Simulation summary

compound & symmetry & system & method & cell volume per atom [Å3/atom] \\
\hline
AgScSeTe & R$\bar{3}$m, #166 & at 0.5 GPa & r2SCAN+SOC & 24.7 \\